Crystal; Space group; System; Method; Remark; Result
BaAg₂SnTe₂SSe; No. 1; -; MACE-MPA-0 (machine-learned potential); -; V/N 31.3 Å³/atom
Ba₃SrRhAu; No. 25; -; PET-OMat-S (machine-learned potential); doubtful: the cell and its end members may not have kept one structure; alloy formation enthalpy from the P4/mmm parent compounds Sr₄RhAu and Ba₄RhAu -0.900 meV/atom
Fe₃CoP₄; No. 6; neutral phosphorus vacancy (VP) (site 4 of 4), 32-atom host supercell; DFT-r2SCAN; -; "N(E) within ~0.4 eV of E_F 0.427 states/eV per atom; spin polarisation near the Fermi level -35.61 %; net spin magnetization integrated over the cell 7.987 Bohr magnetons; highest spin moment of any atom 1.569 Bohr magnetons"
Ba₂Pt₃Zn₆ (101̄0) surface; No. 189; film 6.8 angstroms in thickness; r2SCAN+SOC; -; work function Φ 2.66 eV
TaMo₂Si₄; No. 38; -; DFT-PBEsol; -; V/N 14.0 Å³/atom
La₂Pd₆B; No. 164; -; vdW-DF-cx; -; N(E) within ~0.4 eV of E_F 0.346 states/eV per atom
CaIrCoSi₂; No. 119; -; DFT-PBEsol; -; "N(E) within ~0.2 eV of E_F 0.343 states/eV per atom; shear modulus (VRH average) 88.25 GPa; VRH-averaged elastic modulus E 218.4 GPa; C11 257.4 GPa; C12 101.3 GPa; C13 79.54 GPa"
BaAgBi (100) surface; No. 129; film 5.0 angstroms in thickness; r2SCAN+D3(BJ)-ATM; -; computed E_gap 0.17 eV
Sn₃PbSe₂Te₂; No. 42; -; DFT-PBEsol; -; V/N 29.8 Å³/atom
1T-platinum ditelluride; -; substitutional titanium impurity at the platinum site (TiPt), 16.7% Ti substitution; DFT (LDA); -; "N(E) within ~0.4 eV of E_F 0.515 states/eV per atom; spin polarisation near the Fermi level 9.65 %; net spin magnetization integrated over the cell 0.334 Bohr magnetons; highest spin moment of any atom 0.297 Bohr magnetons"
ordered Hf₀.₇₅Zr₀.₂₅N; No. 187; substitutional sulfur impurity at the nitrogen site (SN) (next to 6 Hf), 1-in-16 replacement; PET-OMat-S (machine-learned potential); -; ΔE_sub 2.51 eV
ordered PbHgSe₁.₇₅S₀.₂₅; No. 156; -; DFT-HSE06; -; V/N 29.7 Å³/atom